Calculated properties

When CH2CHCCH adsorbed on Si/Ti-terminated C54-TiSi2(131) (axes a < b < c) is calculated with detailed balance with unit sticking on r²SCAN+rVV10//rev-vdW-DF2 (remark: the same calculation in rev-vdW-DF2 missed its lab check on binding energies), the common logarithm of the desorption rate coefficient k_des in s⁻¹ at 200 °C is -20.4, the common logarithm of the desorption rate coefficient k_des in s⁻¹ at 300 °C is -13.5 and the common logarithm of the desorption rate coefficient k_des in s⁻¹ at 400 °C is -8.7.
We ran detailed balance with unit sticking on rev-vdW-DF2 on ZrI₃ adsorbate on D0₂₃-type ZrAl₃(110), Al termination (remark: this method missed its lab check on binding energies) and found that its common logarithm of the desorption rate coefficient k_des in s⁻¹ at 200 °C is -18.1, its common logarithm of the desorption rate coefficient k_des in s⁻¹ at 300 °C is -11.9 and its common logarithm of the desorption rate coefficient k_des in s⁻¹ at 400 °C is -7.6.